First-principles data

Task: estimate the r²SCAN+rVV10 result for the (10-11) surface of Hg5Te4Se (space group R3m).
Answer: surface energy 0.3 J/m²

Q: What does r²SCAN+rVV10 give for the (001) facet of tetragonal aluminum bismuth arsenide Al<sub>2</sub>BiAs (space group I-42d, #122)?
A: The surface energy is 0.9 J/m².